DFT results

At the r2SCAN level, an O atom (bonded to 3 Ga; 2.50 Å from the defect) at an O vacancy (charge +2; the missing O was bonded to 1 Ga and 2 Zn; nearest metals Zn at 2.2 Å, Ga at 2.5 Å, Zn at 2.8 Å, Ga at 3.1 Å and Ga at 3.5 Å) in amorphous InGaZnO4 (a-InGaZnO4) (remark: not checked against measurements; a learned potential made the glass; without the cell's charged background, about 0.2 eV higher per unit of positive charge; with the core hole its sign may differ) shows an initial-state chemical shift of the O 1s binding energy from its mean in the defect-free film of 0.39 eV and an O 1s binding energy shift in the initial-state approximation, relative to the same atom without the defect of 0.10 eV.